First-principles data

SrPd2Si2 [I4/mmm] | DFT (r2SCAN) | hyperbolic spectral bandwidth Δ(ħω) 0.00 eV | mean imaginary part of the interband dielectric function from 800 to 2500 nm 26
La2NiAu [Pmn2_1] | DFT (r2SCAN) | hyperbolic spectral bandwidth Δ(ħω) 0.00 eV | mean imaginary part of the interband dielectric function from 800 to 2500 nm 39
Li4Ag4Al [I4/mmm] | DFT (r2SCAN) | hyperbolic spectral bandwidth Δ(ħω) 0.00 eV | mean imaginary part of the interband dielectric function from 800 to 2500 nm 41
TaNbP [Pnma] | DFT (r2SCAN) | hyperbolic spectral bandwidth Δ(ħω) 0.00 eV | mean imaginary part of the interband dielectric function from 800 to 2500 nm 52